Computed values

## ordered PbSr0.5Ca0.5Te2 (P2/m)
TM results
ΔHf: -1.0 eV per atom

## Rb2LiTiCl6 (P-3m1)
BEEF-vdW results
largest local magnetic moment (spin contribution): 0.866 μ_B

## (010) Sn2BiSbSe5 surface (Cm), 11.7 Å film
HSE06 results
theoretical energy gap: 1.3 eV

## Ir4Co, thin film exposing the (0001) face, about 11 Å thick ({111} on the underlying cubic axes), with Rh for the outermost Ir
MS1 results
WF: 5.1 eV

## Y2PtAl6Ge4 (R-3m), Si substituting for Ge (Si_{Ge}) (7-fold site), 1 in 16
BEEF-vdW results
mean density of states in a window of roughly ±0.4 eV centred on EF: 0.238 states/eV per atom

## ordered Ge0.5Si0.5O2 (Pmmm)
SCAN+rVV10 results
remark: doubtful: it includes the strain energy of another functional's geometry
ΔHf: -2.4 eV per atom

## TaWMo2 (Imm2)
vdW-DF-cx results
remark: doubtful: it includes the strain energy of another functional's geometry
ΔHf: -0.1 eV per atom

## In2AsPS2 (Pm)
MN15-L results
theoretical energy gap: 0.0 eV

## (100) ordered PbS0.2Se0.4Te0.4 surface (I4mm), 9.3 Å film
r2SCAN results
theoretical energy gap: 1.0 eV

## Ti3Nb13 (Amm2), Hf substituting for Nb (Hf_{Nb}) (site 2 of 7), 7.69% Hf
LDA results
mean density of states in a window of roughly ±0.4 eV centred on EF: 1.523 states/eV per atom

## Mg2LaZn3 (P6/mmm), Hg substituting for Zn (Hg_{Zn}), 1 in 18
HSE12 results
mean density of states in a window of roughly ±0.4 eV centred on EF: 0.327 states/eV per atom

## Ga2S2Te, two-dimensional crystal
HSE12s results
mean density of states in a window of roughly ±0.4 eV centred on EF: 0.207 states/eV per atom